First-principles data

FePd$_2$Au(110) (space group P4/mmm, no. 123) (7.8 Å thick film) was studied in BLYP, where its net magnetization equals 0.93 μB per atom.
The neutral Se$_{S}$ defect (site 2 of 2) in Mo$_2$S$_2$SeTe (space group P$\bar{6}$m2, no. 187) (vs. pure elements, 36 atoms/cell) was studied in rVV10, where its defect formation enthalpy ΔH$_f$ equals 0.45 eV.
Hf substituting for Ti (site 1 of 2) in Ti2MoC3 (space group Pnma) (1 in 16) was studied in DFT-r2SCAN, where its cell parameter a equals 6.147 angstrom, its b equals 4.348 angstrom, its lattice parameter c equals 9.212 angstrom, its ⟨d⟩ from the doped site to its 6 NNs equals 2.221 angstrom and its volume change per atom equals 1.089 %.
Within DFT-PBEsol, MgRh3In2 (space group P-3m1) is found to have an elastic tensor component C$_{33}$ of 299.3 GPa, an elastic tensor component C$_{44}$ of 69.33 GPa, a Poisson's ratio (Hill) of 0.292, a longitudinal sound speed in the polycrystalline material of 5.191 km s⁻¹, a transverse elastic wave velocity in the polycrystal of 2.815 km s⁻¹ and a θ$_D$^el of 373.8 K.
Within r²SCAN+rVV10, the neutral Cu$_{i}$ defect in Sr$_4$PbO$_5$ (space group I4, no. 79) (vs. pure elements, 30 atoms/cell) (remark: doubtful: it includes the strain energy of another functional's geometry) is found to have a defect formation enthalpy ΔH$_f$ of 4.01 eV.
Within DFT-HSE06, the (110) surface of YLuS3 (space group Cmcm) (10.7 Å film) is found to have a valence band maximum below the vacuum level of 5.86 eV.
Ga$_2$Al$_8$P$_4$SbAs$_5$ (space group C2, no. 5) was studied in DFT-HSE06, where its formation energy equals -0.58 eV/atom.
Within HISS, OsRuAl4 (space group Pmc21) is found to have a calculated energy band gap of 0.00 eV.